Computed values

When ordered Ti₂Te₂.₅S₀.₅ (No. 12) is calculated with DFT (r2SCAN), the volume is 23.5 Å³ per atom.
We ran DFT (PBEsol) on chalcopyrite cadmium silicon phosphide (-0.75% biaxial strain in the (001) plane) and found that its hole mass (harmonic mean over directions) is 0.269 m_e, its energy relative to the unstrained cell is 0.844 meV/atom and its mean in-plane stress, positive in tension is -0.795 GPa. When unstrained CdSiP2 (chalcopyrite, I-42d) is measured, the hole mass is 0.7 m_e.